When Ti3O5 (C2/m) is calculated with r²SCAN+U with independent particles and r²SCAN+U's gap, at long wavelengths, the independent-particle birefringence Δn in the long-wavelength limit is 0.679 and the static refractive index in the independent-particle approximation is 2.95. Experimentally, Ti3O5 (anosovite, Cmcm) has a refractive index of 2.32 (at 589 nm, greatest principal value).
We ran an independent-particle absorption spectrum (r²SCAN+rVV10, shifted to HSE06's gap) on K2Se3 (Immm) and found that its independent-particle birefringence Δn in the long-wavelength limit is 1.628, its spread in the absorption edge across light polarizations is 1.52 eV, its static refractive index in the independent-particle approximation is 2.96, its high-frequency dielectric constant ε_∞ in the independent-particle approximation is 8.77, its theoretical maximum solar cell efficiency for a film 100 nm thick is 9.0 % and its calculated absorption onset relative to the band gap is 0.86 eV.
We ran r²SCAN with independent particles and HSE06's gap, at long wavelengths on Hg2MoO4 (P2/c) and found that its independent-particle birefringence Δn in the long-wavelength limit is 0.352 and its static refractive index in the independent-particle approximation is 2.14.
When K3LiCuSiAs3 (P21/m) is calculated with r²SCAN with independent particles and HSE06's gap, at long wavelengths, the independent-particle birefringence Δn in the long-wavelength limit is 0.832 and the static refractive index in the independent-particle approximation is 2.75.
We ran r²SCAN with independent particles and HSE06's gap, at long wavelengths on Cu12Ti5O16 (I23) and found that its independent-particle birefringence Δn in the long-wavelength limit is 0.000 and its static refractive index in the independent-particle approximation is 1.87.
We ran r²SCAN with independent particles and HSE06's gap, at long wavelengths on Mg3As2I12 (P2/m) and found that its independent-particle birefringence Δn in the long-wavelength limit is 0.148 and its static refractive index in the independent-particle approximation is 2.32.
When GeS (Cmcm) is calculated with r²SCAN+D4 with independent particles and HSE06's gap, at long wavelengths, the independent-particle birefringence Δn in the long-wavelength limit is 1.692 and the static refractive index in the independent-particle approximation is 3.26. Measurements on GeS (Pnma) find a refractive index of 3.267 (at 589 nm).
We ran r²SCAN with independent particles and HSE06's gap, at long wavelengths on W15Te6Se14S10 (P-6) and found that its independent-particle birefringence Δn in the long-wavelength limit is 0.642 and its static refractive index in the independent-particle approximation is 3.59.
We ran r²SCAN+U with independent particles and r²SCAN+U's gap, at long wavelengths on WMoO4 (Cmmm) and found that its independent-particle birefringence Δn in the long-wavelength limit is 0.529 and its static refractive index in the independent-particle approximation is 2.64.
When Ga4Ge3SiSe4 (P-3m1) is calculated with r²SCAN+D4 with independent particles and HSE06's gap, at long wavelengths, the independent-particle birefringence Δn in the long-wavelength limit is 0.011 and the static refractive index in the independent-particle approximation is 2.94.
When Ga2SnSe3 (P3m1) is calculated with r²SCAN+rVV10 with independent particles and HSE06's gap, at long wavelengths, the independent-particle birefringence Δn in the long-wavelength limit is 0.095 and the static refractive index in the independent-particle approximation is 2.77.
We ran r²SCAN with independent particles and HSE06's gap, at long wavelengths on Si3F10 (P1) and found that its independent-particle birefringence Δn in the long-wavelength limit is 0.144 and its static refractive index in the independent-particle approximation is 1.34.
When Cu2In2O5 (Pna21) is calculated with r²SCAN+U with independent particles and r²SCAN+U's gap, at long wavelengths, the independent-particle birefringence Δn in the long-wavelength limit is 0.137 and the static refractive index in the independent-particle approximation is 2.22.
When LiCa3Mg5P5S (P3m1) is calculated with r²SCAN with independent particles and G0W0's gap, at long wavelengths, the independent-particle birefringence Δn in the long-wavelength limit is 0.024.
When Ta2V4O9 (P-3c1) is calculated with r²SCAN+U with independent particles and r²SCAN+U's gap, at long wavelengths, the independent-particle birefringence Δn in the long-wavelength limit is 0.234 and the static refractive index in the independent-particle approximation is 2.81.
We ran r²SCAN with independent particles and HSE06's gap, at long wavelengths on MoO2Cl2 (C2/m) and found that its independent-particle birefringence Δn in the long-wavelength limit is 0.259 and its static refractive index in the independent-particle approximation is 2.12.
We ran r²SCAN with independent particles and HSE06's gap, at long wavelengths on Bi2HfTiO7 (Imma) and found that its independent-particle birefringence Δn in the long-wavelength limit is 0.031 and its static refractive index in the independent-particle approximation is 2.44.
When Ga2Te5 (C2/m) is calculated with an independent-particle absorption spectrum (r²SCAN+rVV10, shifted to HSE06's gap), the independent-particle birefringence Δn in the long-wavelength limit is 0.913, the spread in the absorption edge across light polarizations is 0.28 eV, the static refractive index in the independent-particle approximation is 3.58, the high-frequency dielectric constant ε_∞ in the independent-particle approximation is 12.81, the theoretical maximum solar cell efficiency for a film 50 nm thick is 9.1 % and the calculated absorption onset relative to the band gap is 0.44 eV.
We ran an independent-particle absorption spectrum (r²SCAN, shifted to HSE06's gap) on Rb6NaYZr2As6 (Ibam) and found that its independent-particle birefringence Δn in the long-wavelength limit is 0.479, its spread in the absorption edge across light polarizations is 0.42 eV, its static refractive index in the independent-particle approximation is 2.47, its high-frequency dielectric constant ε_∞ in the independent-particle approximation is 6.10, its theoretical maximum solar cell efficiency for a film 100 nm thick is 20.2 % and its calculated absorption onset relative to the band gap is 0.31 eV.
We ran r²SCAN+rVV10 with independent particles and HSE06's gap, at long wavelengths on LiVS2 (C2/m) and found that its independent-particle birefringence Δn in the long-wavelength limit is 0.588 and its static refractive index in the independent-particle approximation is 2.95.
When DyS2 (P21/c) is calculated with r²SCAN+rVV10 with independent particles and HSE06's gap, at long wavelengths, the independent-particle birefringence Δn in the long-wavelength limit is 0.511 and the static refractive index in the independent-particle approximation is 2.92.
We ran r²SCAN with independent particles and HSE06's gap, at long wavelengths on BaLa2NbN4F (I4/mcm) and found that its independent-particle birefringence Δn in the long-wavelength limit is 0.196 and its static refractive index in the independent-particle approximation is 2.56.
When Rb2Te2 (P-62m) is calculated with r²SCAN+rVV10 with independent particles and HSE06's gap, at long wavelengths, the independent-particle birefringence Δn in the long-wavelength limit is 0.617 and the static refractive index in the independent-particle approximation is 2.08.
When Ca2IrNbO6 (P21/c) is calculated with r²SCAN with independent particles and HSE06's gap, at long wavelengths, the independent-particle birefringence Δn in the long-wavelength limit is 0.054 and the static refractive index in the independent-particle approximation is 2.41.